Computed values

- Ti5Te8 in C2/m, #12: r2SCAN+rVV10 Fermi-level density of states g(E_F) in the presence of SOC 0.37 per eV per atom
- Rb2HgBr in Cmcm, #63: r2SCAN+rVV10 Fermi-level density of states g(E_F) in the presence of SOC 0.39 per eV per atom